Computed values

reaction Ni(acac)* → Ni* + acac* on Si-terminated NiSi2(111), acac: acetylacetonate
functional: optB88-vdW//rev-vdW-DF2
remark: the same calculation in rev-vdW-DF2 missed its lab check
forward barrier Ea,fwd, referenced to the adsorbed reactant: 0.24 eV

single Ru adatom at a square-microfacet (A-type) step on Ru(0001) with Ni occupying every third site along its edge
functional: transition-state theory on PBEsol
remark: the same calculation in r2SCAN+rVV10 missed its lab check on barriers; functionals disagree on its spin; the added element's arrangement is assumed
rate constant k(25 °C) per path for terrace hops: 0.21 s⁻¹
rate constant k(100 °C) per path for terrace hops: 95 s⁻¹
rate constant k(250 °C) per path for terrace hops: 100000 s⁻¹
rate constant k(400 °C) per path for terrace hops: 4.9e+06 s⁻¹

V_O with 2 added F near the m-HfO2(001)/a-SiO2 interface, within monoclinic HfO2, 1.5 Å away from interface no. 1
functional: r2SCAN meta-GGA
remark: one site in one model; one charge is only metastable; the same calculation in HSE06 missed its lab check
thermodynamic transition level ε(0/-1) referenced to the valence band maximum of monoclinic HfO2: 4.84 eV

N-terminated ε-TaN(10-11) with one Ta atom 0.6 Å below the surface replaced by Hf
functional: rev-vdW-DF2
z(Hf) − z(top atoms of clean surface): -0.44 Å
shift of Hf from its lattice site: 0.13 Å
distance from the hafnium atom to its nearest nitrogen neighbor: 2.05 Å
distance from the hafnium atom to its nearest tantalum neighbor: 2.92 Å
Bader net atomic charge Q(Hf): 1.72 e
largest atomic displacement in the host lattice: 0.06 Å

extra Au atom in organosilicate glass (SiCOH) whose bridges are one-quarter CH2, averaged over the lowest-energy site in each cell
functional: HSE06 on r²SCAN geometries
remark: not checked against measurements; the glass is a bond-switching model
(+1/+3) level relative to the valence band maximum: 0.20 eV
(0/+1) level relative to the valence band maximum: 2.85 eV
(-1/0) level relative to the valence band maximum: 3.02 eV

diamond cubic silicon (Fd-3m, No. 227), iridium at a substitutional site, net magnetization 0 μB (q = +1), 1 μB (q = 0)
functional: HISS
remark: such barriers missed their lab check, and real ones can be far lower
Eb (Marcus), electron capture, q = +1: 0.45 eV
Marcus barrier height for hole trapping at the defect with charge 0: 0.44 eV

hexagonal lanthanum oxide (P-3m1, No. 164), yttrium-aluminum pair (Y_La–Al_La), charge +1, spin 1/2, about C1 symmetry, nucleus: La with 7 O at 2.37 to 2.87 Å, 2.58 Å from the atom with the most spin
functional: r²SCAN on HSE06 geometries
remark: a lower, rearranged state exists; the isotropic part lacks core polarization
isotropic part of the ¹³⁹La hyperfine tensor: -17.7 MHz
¹³⁹La dipolar hyperfine term A_dip (A∥ = A_iso + 2A_dip): -1.47 MHz

CoAl (cobalt aluminide) (Pm-3m, No. 221), unsupported nanowire of diameter 1.47 nm with its axis along [111], made, 74-atom Al37Co37 repeat unit
functional: DFT (PBEsol)
remark: not checked against measurements
formation energy per atom relative to the parent bulk crystal at 0 K: 0.516 eV per atom
excess energy per unit nominal surface area at 0 K: 2.71 J/m2

a shorted capacitor of wurtzite Al0.67Sc0.33N (0001) between Pt(111) electrodes, 8 cation planes thick, ordered alloy with zigzag chains of the rarer cation, fcc Pt strained to fit the film, abrupt single-domain model, with Al in place of the metal of the electrode's first plane at its top interface, polarized toward the top interface, at the interface that the polarization points toward
functional: r²SCAN+rVV10
remark: not checked against measurements; an electrode reconstructed
vertical distance between the outermost film cations and the electrode's surface plane: 2.71 Å
interface-plane rumpling on the electrode side: 0.02 Å
total Bader charge in the interface-side half of the electrode slab: -2.81 e/nm²
average Bader charge of the film's outermost N atoms: -2.24 e
height of the film's outermost N atom relative to its last cation plane: -0.51 Å

amorphous oxide of Ga and Zn in the atomic ratio 1:1, O atom (neighbours Ga at 1.88 Å (which has 5 O), Ga at 1.89 Å (4 O), Zn at 1.95 Å (5 O), Zn at 2.47 Å (5 O)), no defects, quench #7
functional: r2SCAN meta-GGA
remark: not checked against measurements; a learned potential made the glass
initial-state O 1s core-level shift (CLS) from the mean O binding energy in the defect-free film: -0.38 eV

bare monoclinic HfO2(-111), surface Hf atom (bonded to 6 O, and to Cl of the adsorbate; 1.1 Å below the adsorbate-free surface's top heavy atom; one of 2 alike) beside intact adsorbed TaCl5, coverage 0.76 per nm²
functional: PBEsol ΔSCF on r²SCAN+rVV10 geometries
remark: its lab check passed, but had no case like this; its calibration, in a metal, may not carry over; less sure for a transition metal in a compound
binding energy Eb of the hafnium 4f7/2 level with respect to the vacuum level of the surface without adsorbates (calibrated to one measured line): 21.33 eV

InGaZnO4 (IGZO) (P2/m, No. 10), oxygen-aluminum pair (O_i–Al_Ga), cation-ordered cell, M = 1 μB at charge -1, M = 0 μB at charge -2, metastable structure in charge state -2
functional: r2SCAN meta-GGA
remark: one charge is never the lowest (negative U); the pair isn't bound at some charges; one vibration describes it poorly; from an extrapolated curve; such barriers missed their lab check, and real ones can be far lower
classical hole capture barrier at charge -2 from the configuration coordinate diagram: 0.23 eV

loss of one Cl atom from adsorbed Hf(NH)Cl2 to the Hf/N-terminated HfN(100) surface, leaving Hf(NH)Cl* and Cl*
functional: r²SCAN+rVV10//rev-vdW-DF2
remark: this method puts whole depositions too far uphill
reaction energy with each species adsorbed separately: -0.02 eV

W-for-Si substitution near the SiO2/Si3N4 interface, mixed N/O coordination (1 N, 3 O), 1.2 Å inside a-SiO2 from interface 2
functional: TASK
remark: one site in one model; a metastable level in HSE06; includes a wider rearrangement of the stack; not converged with the cell's size; the same calculation in HSE06 missed its lab check
thermodynamic transition level ε(-1/-2) relative to the valence band maximum of amorphous Si3N4: 3.05 eV

HfF4(100) with one added HfF4 unit, reaction Hf* + 4 F* + 2 SiI4(g) → HfF2I2(g) + 2 SiFI3(g) at the added Hf atom (originally bonded to 6 F), 1.52 nm² cell
functional: HSE06-D3(BJ)//r²SCAN+rVV10
remark: r2SCAN+rVV10 missed its lab check on which materials etch
energy change of the overall reaction per etched atom: 1.39 eV

reactant complex of the gas-phase ligand exchange AlHCl2 + AlH3 → AlH2Cl + AlH2Cl, spin-zero state
functional: r²SCAN-D4//ωB97X-D3(BJ)
remark: not checked against measurements
enthalpy change from the free reactants at 298 K: -136.2 kJ mol⁻¹

NbAl3 (niobium trialuminide) (I4/mmm, No. 139), tungsten diffusion by exchange with a vacancy, starting from W_Al + V_Al, lowest-energy pair with W moved to the Nb site
functional: RPBE on r²SCAN geometries
remark: not checked against measurements; an upper bound; activation energies built on it missed their lab check
migration barrier within the (001) plane: 1.22 eV
upper-bound activation energy for migration in three dimensions: 1.72 eV
highest saddle-point energy for solute jumps, relative to the most stable solute–vacancy pair: 1.17 eV

bare Ir(111), gain peak (mostly the C-H stretch of CH bonded to two C and Ir; the higher in wavenumber of 2 such) in the infrared difference spectrum (after less before, reacting groups only, field normal to the surface, 20 cm-1 line width) of the step RuCp2 → Ru(C5H5)* + C5H5*, 1.0 nm² cell
functional: r²SCAN+rVV10
remark: such values missed their lab check in r2SCAN+rVV10; the product may have lower forms
harmonic normal-mode frequency: 3179 cm^-1

elementary step *SiBr2 → *SiBr + *Br on tetragonal-phase MoSi2(110) with mixed Mo/Si termination
functional: RPBE//rev-vdW-DF2
remark: not checked against measurements
reaction energy with each species adsorbed separately: -0.14 eV

AlMe2(OiPr) adsorbed on Ge(100)-(2×1), with one Cl on each dimer atom, coverage 0.78 per nm², reacted: AlC5H13OCl (with Cl from the surface, on Ge)
functional: RPBE-D3//r²SCAN+rVV10
remark: not checked against measurements; counts from the monomer, though the vapour can be largely dimers; other products may be lower
reactive adsorption energy E_ads vs. gas-phase adsorbate (more negative = stronger binding): -0.45 eV

the reaction C2H5* → CH3CH* + H* on Al-terminated Al3Ti(110) precovered with 10.7 C per nm², 1.4 nm² cell
functional: optB88-vdW//rev-vdW-DF2
remark: the same calculation in rev-vdW-DF2 missed its lab check on clean surfaces' barriers; the layer has a lower arrangement that the search missed; the barrier may be too high, as the path starts above the reactants' lowest state; the surface itself rearranges; counts from the reactant's rearranged layer; the top may be too high, as its layer is in a higher form than the reactant's; may include a further rebuilding of the surface
TS energy shift, covered minus clean surface, gas-referenced: -0.28 eV

w-aluminum nitride, substitutional chromium impurity at the aluminum site, charge +2, spin 1/2, about Cs symmetry, nucleus: Al with 4 N at 1.86 to 1.99 Å, 3.11 Å from the atom with the most spin, mean of 4 alike
functional: r²SCAN on HSE06 geometries
remark: the isotropic part lacks core polarization
isotropic component of the aluminum-27 hyperfine interaction: 14.9 MHz
b(²⁷Al) = (A∥ − A_iso)/2: 1.47 MHz

O vacancy with 2 H atoms added near the interface between amorphous Al2O3 and monolayer WSe2, d_int = 1.7 Å (in a-Al2O3, from interface #1)
functional: HISS
remark: one site in one model; not checked against measurements
energy required to remove 2 H as free atoms, with the charge staying at 0: 4.86 eV
binding energy (positive if bound) relative to 2 free H atoms (Fermi level at the CBM of monolayer WSe2): 4.86 eV

a-InGaZnO (In:Ga:Zn = 2:3:1), O atom (bonded to 1 In and 2 Ga; 2.45 Å from the defect) at an O vacancy with one H 3.9 Å away (charge -1; as H on metal; the missing O was bonded to 1 In, 2 Ga and 1 Zn; the metals nearest to the vacant site are Zn at 1.5 Å, Ga at 1.8 Å, Ga at 2.1 Å, Zn at 2.6 Å and In at 3.6 Å)
functional: r2SCAN meta-GGA
remark: such values missed their lab check; a learned potential made the glass; metals trap two of the electrons, and in HSE06 such forms are almost never as stable as charge +1
¹⁷O C_Q: 6.40 MHz
EFG tensor asymmetry: 0.40

Ho-doped tetragonal (P42/nmc) Hf0.5Zr0.5O2 with Ho on 12.5% of cation sites and compensating vacancies on 3.12% of O sites, cell and ions relaxed to zero stress, single Hf14Zr14Ho4O62 SQS cell
functional: r²SCAN+rVV10
remark: not checked against measurements
shortest lattice parameter of the pseudocubic cell: 5.108 Å
pseudocubic lattice parameter bpc, with apc ≤ bpc ≤ cpc: 5.111 Å
max(apc, bpc, cpc): 5.150 Å

adsorbed Al(CH3O)(CH3) on the Al-terminated ZrAl3(110) slab in the D0₂₃ structure
functional: optB88-vdW//rev-vdW-DF2
remark: the same calculation in rev-vdW-DF2 missed its lab check
formation energy w.r.t. Al(s) + CH4(g) + H2O(g) + H2(g): -0.87 eV

reaction SiH2SiH2* → 2 SiH2* on Ni-terminated δ-Ni2Si(100) (axes b < a < c) precovered with 13.4 Si per nm², A = 1.05 nm²
functional: harmonic transition-state theory on optB88-vdW//rev-vdW-DF2
remark: the same calculation in rev-vdW-DF2 missed its lab check on clean surfaces' barriers; the barrier may be too high, as the path starts above the reactants' lowest state; the saddle has no imaginary mode on a rigid slab
log10 of the reverse rate coefficient in s⁻¹ per surface site at 300 °C, for unit coverages of the reacting species: 3.8

bare (111) slab of bixbyite-phase In2O3, F atom (bonded to Mo, and to In of the surface; one of 2 alike) of intact adsorbed MoF6, surface coverage 0.56 nm⁻²
functional: PBEsol ΔSCF on r²SCAN+rVV10 geometries
remark: not checked against measurements; partly dissociated, with a bond stretched by over 18%; at best metastable, as a reacted form is lower; a bond of the surface opens
chemical shift ΔEb of the fluorine 1s binding energy relative to fluorine bonded to molybdenum in MoF6 vapour: -4.07 eV

NaCl-type GaN with 16.7% Ca and 16.7% Sn substitution on the cation sublattice, cell and ions relaxed to zero stress, single Ga32Ca8Sn8N48 SQS cell
functional: DFT-LDA
remark: the same calculation in r2SCAN+rVV10 missed its lab check
total energy difference with respect to the wurtzite phase: 435.5 meV per formula unit

MgO (Fm-3m), Li on Mg's site next to N on O's site, charge 0, spin 1, about C2v symmetry, nucleus: O with 6 Mg at 2.09 to 2.11 Å, 3.01 Å from the atom with the most spin, mean of 2 alike
functional: PBEsol on HSE06 geometries
Fermi contact hyperfine coupling a_iso of ¹⁷O: 1.37 MHz
¹⁷O dipolar hyperfine coupling T (A∥ = a_iso + 2T): -0.12 MHz
¹⁷O quadrupolar coupling constant CQ: -0.35 MHz
spin-up minus spin-down electron count in the atom's Voronoi cell: -0.003 electrons

amorphous oxide of In and Ga in the atomic ratio 1:1, O atom (bonded to 2 In and 1 Ga; 2.83 Å from the defect) at an O vacancy holding two H (charge 0; as two H on metals; the missing O was bonded to 3 Ga; nearest metals Ga at 1.6 Å, Ga at 2.1 Å, Ga at 2.4 Å, In at 3.3 Å and Ga at 3.4 Å)
functional: LAK on r²SCAN geometries
remark: such values missed their lab check; a learned potential made the glass; includes a lasting rearrangement of the glass; the sign means little, as η is near 1
¹⁷O C_Q: 4.07 MHz

amorphous oxide of Ga and Zn in the atomic ratio 2:1, O atom (bonded to 3 Ga and 1 Zn; 3.79 Å from the defect) at interstitial H (charge -1; as H on metal; nearest metals Ga at 1.7 Å, Ga at 1.8 Å, Zn at 2.7 Å, Zn at 3.0 Å and Ga at 3.1 Å)
functional: LAK on r²SCAN geometries
remark: such values missed their lab check; a learned potential made the glass; usually not the lowest form at this charge; the sign means little, as η is near 1
¹⁷O C_Q: 3.62 MHz